Cu<sub>3</sub>Sn intermetallic in P6<sub>3</sub>/mmc, hexagonal | PBEsol | density of states within about 0.4 eV of the Fermi energy 0.278 states/eV per atom
Sc<sub>4</sub>CNO<sub>2</sub> in I4/mmm, tetragonal, Bi substitutional on Sc (Bi<sub>Sc</sub>) (next to 1 C, 1 N and 4 O), 1-in-16 replacement | HSE06 | density of states within about 0.4 eV of the Fermi energy 0.140 states/eV per atom
Ti<sub>4</sub>CoZn<sub>3</sub> intermetallic in P4/mmm, tetragonal, neutral Co-on-Zn antisite (Co<sub>Zn</sub>) (next to 8 Ti and 6 Zn), 32-atom simulation cell | r2SCAN+rVV10 (remark: doubtful: the cells may be in different spin or electronic states, so their differences needn't come from the stated change) | density of states within about 0.4 eV of the Fermi energy 0.676 states/eV per atom | total magnetization of the cell 6.322 μB
yttrium aluminum oxide (Y<sub>3</sub>AlO) in R-3m, rhombohedral | HSE06 | density of states within about 0.4 eV of the Fermi energy 0.519 states/eV per atom
calcium rhodium fluoride (Ca<sub>2</sub>RhF<sub>8</sub>) in C2/m, monoclinic | BEEF-vdW | density of states within about 0.4 eV of the Fermi energy 0.329 states/eV per atom | DOS spin polarization near E<sub>F</sub> -77.49 % | largest atomic spin magnetic moment 0.655 μB
cobalt hafnium silicide (Co<sub>2</sub>HfSi<sub>2</sub>) in I4/mmm, tetragonal, Mn substitutional on Co (Mn<sub>Co</sub>), 1-in-10 replacement | PBEsol | density of states within about 0.4 eV of the Fermi energy 0.604 states/eV per atom
Y8Ge3PS4 in R-3m, neutral P interstitial, 32-atom cell | r2SCAN | density of states within about 0.4 eV of the Fermi energy 0.227 states/eV per atom
lead cadmium tin telluride (Pb<sub>2</sub>CdSnTe<sub>4</sub>) in P4/mmm, tetragonal | PBEsol (remark: doubtful) | density of states within about 0.4 eV of the Fermi energy 0.180 states/eV per atom